Simulation summary

formula  case  functional  remark  result
3-layer stack of BN in Ab Ca Ab stacking  sites lettered from the bottom, anions in capitals  LDA  not checked against measurements  lattice const. (fixed to the 1L value) 2.489 Å; electrostatic potential difference (vacuum above minus vacuum below) 0.0 mV; out-of-plane 2D polarization (positive upward) 0.000 pC/m
5-layer stack of MoS2 in AbA CaC BcB CbC BcB stacking  sites lettered from the bottom, anions in capitals  r2SCAN+rVV10  -  lattice const. (fixed to the 1L value) 3.171 Å
4-layer stack of MoSi2N4 in AbBcBbA BcCaCcB CaAbAaC AbBcBbA stacking  sites lettered from the bottom, anions in capitals  r2SCAN+rVV10  -  lattice const. (fixed to the 1L value) 2.891 Å
a 7-layer stack of WS2 in AbA BcB CaC AbA BcB CaC AbA stacking  sites lettered from the bottom, anions in capitals  LDA  not checked against measurements  lattice const. (fixed to the 1L value) 3.131 Å; electrostatic potential difference (vacuum above minus vacuum below) -475.1 mV; out-of-plane 2D polarization (positive upward) -4.207 pC/m
5-layer stack of InSe in AbbA CaaC AbbA CaaC AbbA stacking  sites lettered from the bottom, anions in capitals  LDA  not checked against measurements  lattice const. (fixed to the 1L value) 3.951 Å; electrostatic potential difference (vacuum above minus vacuum below) 0.0 mV; out-of-plane 2D polarization (positive upward) 0.000 pC/m
stack of MoS2, WS2 and WS2 (bottom to top) in AbA CaC BcB stacking  sites lettered from the bottom, anions in capitals, strained to a common lattice  LDA  not checked against measurements  unit cell length a 3.127 Å; electrostatic potential difference (vacuum above minus vacuum below) 202.9 mV; out-of-plane 2D polarization (positive upward) 1.797 pC/m
3L WSe₂/MoSe₂/WSe₂ (AbA BcB CbC, bottom → top)  sites lettered from the bottom, anions in capitals, strained to a common lattice  rev-vdW-DF2  not checked against measurements  unit cell length a 3.297 Å; binding energy per interface between layers 22.83 meV Å⁻²; electrostatic potential difference (vacuum above minus vacuum below) -54.8 mV; out-of-plane 2D polarization (positive upward) -0.485 pC/m
antiparallel-stacked HfSe₂ bilayer (interlayer sliding, AbC AcB → AbC BaC)  under a vertical pressure of 2 GPa, sites lettered from the bottom, anions in capitals  LDA  not checked against measurements  lattice const. (fixed to the 1L value) 3.674 Å; change in the electrostatic potential offset (upper vacuum plateau minus lower) -259.1 mV; switchable vertical polarization in 2D (half the absolute difference in areal dipole density between the two states) 1.147 pC/m; sliding energy barrier 24.03 meV per unit cell; barrier height per unit area along the sliding path 2.055 meV Å⁻²; maximum interlayer shear stress 487 MPa
R-type 2L-MoSe₂ in a sliding-induced stacking transition from AbA BcB to AbA CaC  at -1% biaxial strain, sites lettered from the bottom, anions in capitals  r2SCAN+rVV10  not checked against measurements  cell parameter a (kept at the isolated-layer value, including the applied strain) 3.269 Å; change in the electrostatic potential offset (upper vacuum plateau minus lower) 91.1 mV; switchable vertical polarization in 2D (half the absolute difference in areal dipole density between the two states) 0.403 pC/m; binding energy per area between adjacent layers 21.40 meV Å⁻²; sliding energy barrier 14.29 meV per unit cell; barrier height per unit area along the sliding path 1.544 meV Å⁻²
antiparallel-stacked PtSe₂ bilayer (interlayer sliding, AbC AcB → AbC BaC)  at -2% biaxial strain, sites lettered from the bottom, anions in capitals  optB86b-vdW  not checked against measurements  cell parameter a (kept at the isolated-layer value, including the applied strain) 3.636 Å; change in the electrostatic potential offset (upper vacuum plateau minus lower) -160.2 mV; switchable vertical polarization in 2D (half the absolute difference in areal dipole density between the two states) 0.709 pC/m; 2D elastic stiffness constant C11 of the monolayer 74.4 N/m; 2D elastic stiffness constant C12 of the monolayer 24.0 N/m
stack of α-In2Se3 (fourfold side up), α-In2Se3 (fourfold side down) and α-In2Se3 (fourfold side down) (bottom to top) in AcBbA BcCaB CaAbC stacking  sites lettered from the bottom, anions in capitals  LDA  not checked against measurements  lattice const. (fixed to the 1L value) 3.982 Å
5-layer stack of WSe2 in AbA BcB AbA BcB CbC stacking  sites lettered from the bottom, anions in capitals  LDA  not checked against measurements  lattice const. (fixed to the 1L value) 3.252 Å; electrostatic potential difference (vacuum above minus vacuum below) -66.4 mV; out-of-plane 2D polarization (positive upward) -0.588 pC/m
a bilayer of α-In2Se3-type Ga2S3 (fourfold side down) on α-In2Se3-type Ga2S3 (fourfold side up) sliding from AcBbA BaAcB to AcBbA CbBaC stacking  sites lettered from the bottom, anions in capitals  optB86b-vdW  not checked against measurements  lattice const. (fixed to the 1L value) 3.610 Å
bilayer of MoSSe (S-Mo-Se from the bottom) sliding from AbA BcB to AbA CaC stacking  sites lettered from the bottom, anions in capitals  rev-vdW-DF2  not checked against measurements  lattice const. (fixed to the 1L value) 3.228 Å; change in the electrostatic potential offset (upper vacuum plateau minus lower) 122.2 mV; switchable vertical polarization in 2D (half the absolute difference in areal dipole density between the two states) 0.541 pC/m
4-layer stack of H-MoTe2 in AbA CaC AbA BcB stacking  sites lettered from the bottom, anions in capitals  r2SCAN+rVV10  -  lattice const. (fixed to the 1L value) 3.536 Å
bilayer of MoSSe (S-Mo-Se from the bottom) on MoSe2 sliding from AbA BcB to AbA CaC stacking  sites lettered from the bottom, anions in capitals, strained to a common lattice  optB86b-vdW  not checked against measurements  unit cell length a 3.257 Å; change in the electrostatic potential offset (upper vacuum plateau minus lower) 127.8 mV; switchable vertical polarization in 2D (half the absolute difference in areal dipole density between the two states) 0.566 pC/m
a parallel bilayer of PtSe2 on GaSe sliding from AbbA BcA to AbbA CaB stacking  sites lettered from the bottom, anions in capitals, strained to a common lattice  optB86b-vdW  not checked against measurements  unit cell length a 3.741 Å; change in the electrostatic potential offset (upper vacuum plateau minus lower) 122.6 mV; switchable vertical polarization in 2D (half the absolute difference in areal dipole density between the two states) 0.543 pC/m
CuInP₂S₆-structured CuInP₂S₆ in the monolayer limit  at +4% biaxial strain, relaxed from a polar start, dipole pointing up  r2SCAN+rVV10  not checked against measurements  unit cell length a 6.330 Å; out-of-plane distance Δz between the two surface atomic planes 3.31 Å; out-of-plane 2D polarization (positive upward) 4.470 pC/m; out-of-plane electrostatic potential difference Δφ, vacuum above minus below 0.504 V; mean in-plane 2D stress (positive if tensile) 3.13 N/m
pair of identically oriented GaSe monolayers undergoing interlayer slip from AbbA BccB to AbbA CaaC stacking  sites lettered from the bottom, anions in capitals  r2SCAN+rVV10  -  lattice const. (fixed to the 1L value) 3.751 Å